Calculated properties

ZrN (space group Fm-3m), randomly placed Ti atoms on Zr sites, 12.0 per 100 lattice sites, or 24% of the Zr sites by LDA on PBEsol geometries → electronic density of states at the Fermi energy, N(E_F) 0.37 states/(eV atom)
Rh (space group Fm-3m, No. 225), randomly placed Mg atoms on Rh sites, defect-to-lattice-site ratio 5.8:100 by LDA on PBEsol geometries → electronic density of states at the Fermi energy, N(E_F) 1.2 states/(eV atom)
HfSi2 (space group Cmcm, No. 63), free-standing 0.82 nm diameter [001] nanowire, 12-atom Hf4Si8 repeat unit by PBEsol on rescaled r2SCAN geometries (remark: functionals differ widely on its moments) → electronic density of states at the Fermi energy, N(E_F) 0.891 states/(eV atom)
non-crystalline Ru36Ta24N40, melt-and-quench method by r2SCAN on PBEsol geometries (remark: its elements have begun to separate, so it may depend on the cell's size; a learned potential made the glass) → D(E_F) 0.45 states/(eV atom)
Al3Sc (space group Pm-3m, No. 221), randomly placed interstitial B atoms, defect-to-lattice-site ratio 12.0:100 by PBEsol → electronic density of states at the Fermi energy, N(E_F) 0.37 states/(eV atom)
non-crystalline Ti54N36O10, melt-and-quench method by r2SCAN on PBEsol geometries (remark: one sample is partly crystalline; a learned potential made the glass) → D(E_F) 0.47 states/(eV atom)
Ag (space group Fm-3m, No. 225), free-standing 1.19 nm thick (111) film, thickness: 5 atomic layers, adsorbate: N (ordered, top side only), coverage: 6.9 atoms/nm² by r2SCAN (remark: magnetic here, unlike the bulk, perhaps spuriously; functionals differ widely on its moments; the adsorbed layer is unstable against desorbing as molecules) → electronic density of states D(E_F) per atom of the conducting material 0.321 states/(eV atom)
Al3Ir (space group P63/mmc, No. 194), free-standing 1.49 nm thick (11-20) film, thickness of 7 atomic planes by r2SCAN → electronic density of states at the Fermi energy, N(E_F) 0.147 states/(eV atom)
amorphous Ti45Al30N25, melt-quenched by r2SCAN on PBEsol geometries (remark: a learned potential made the glass) → D(E_F) 0.52 states/(eV atom)
Ru (space group P63/mmc, No. 194), free-standing 2.99 nm thick (0001) film, thickness: 14 atomic layers, adsorbate: F (ordered, top side only), coverage: 7.9 atoms/nm² by PBEsol on rescaled r2SCAN geometries → electronic density of states D(E_F) per atom of the conducting material 0.917 states/(eV atom)
Ir (space group Fm-3m, No. 225), randomly placed Pd atoms on Ir sites, defect-to-lattice-site ratio 2.9:100 by PBEsol → electronic density of states at the Fermi energy, N(E_F) 0.89 states/(eV atom)
amorphous Ru54Al36C10, melt-quenched by LDA on PBEsol geometries (remark: a learned potential made the glass) → D(E_F) 0.65 states/(eV atom)